DFT results

Q: What does PET-OMAD-S (machine-learned potential) give for Nb3In (P63/mmc)?
A: The formation enthalpy is 0.02 eV per atom.

Task: estimate the MS-B86bl result for orthorhombic Ta3Ir2NiZnAl2 (No. 38) (remark: doubtful: the cell isn't fully relaxed).
Answer: formation enthalpy -0.53 eV per atom